## parallel bilayer WSe$_{2}$ on the sliding pathway with initial state AbA BcB and final state AbA CaC, at +1% biaxial strain, sites lettered from the bottom, anions in capitals
optB86b-vdW results
remark: not checked against measurements; sensitive to the choice of valence shells
binding energy per area between adjacent layers: 24.45 meV/Å²
activation energy for interlayer sliding: 16.55 meV per unit cell
area-normalised energy barrier to interlayer sliding: 1.724 meV/Å²
critical shear stress for interlayer sliding: 454 MPa